Computed values

Within rev-vdW-DF2, HfZrTiSe4S2 (#8) (remark: doubtful: it includes the strain energy of another functional's geometry) is found to have a mixing energy relative to HfZrTiS6 and HfZrTiSe6 in the Cm structure of -4.642 meV atom⁻¹.